- CrCo3 [Pmmm]: GGA-PBEsol atomic volume 10.2 Å3/atom
- ordered SrSn0.75Si0.25 [Pmm2], -1.5% [001] uniaxial strain: MACE-MPA-0 (machine-learned potential) atomic volume 32.8 Å3/atom
- Ga2CrTeO8 [Cmmm], under biaxial strain of -1.2% in the (001) plane: r²SCAN atomic volume 10.1 Å3/atom
- PbZnS2O8 [P-3]: MACE-MPA-0 (machine-learned potential) atomic volume 13.4 Å3/atom
- CrPt [P4/mmm], -2% uniaxial strain along [001]: PET-OMat-S (machine-learned potential) atomic volume 13.4 Å3/atom
- Au2Ag6Bi [Immm]: GGA-PBEsol atomic volume 18.1 Å3/atom
- ScAuGa [P-6m2]: revTPSS atomic volume 17.9 Å3/atom
- Fe5Ge2 [Ibam], under biaxial strain of -2% in the (001) plane: SevenNet-0 (machine-learned potential) atomic volume 12.5 Å3/atom
- InCuSSe [C2/m]: PET-OMAD-S (machine-learned potential) atomic volume 21.3 Å3/atom
- Ta7VC4 [Pm]: r²SCAN atomic volume 13.5 Å3/atom
- TaRu2Ni3Al4 [P4mm]: GGA-PBEsol atomic volume 12.9 Å3/atom
- Au4In3Sb [Cmmm]: GGA-PBEsol (remark: doubtful: it relaxed to a cell whose proportions differ from the given one's by over 8%) atomic volume 22.2 Å3/atom